{"formula": "extra titanium atom in CH₂-bridged organosilicate glass (SiCOH) with a CH₂ bridge fraction of 0.25", "case": "charge 0, mean over cells' lowest sites", "xc": "r2SCAN", "remark": "this method missed its lab check; the glass is a bond-switching model", "distance from Ti to its nearest atom [Å]": 1.82}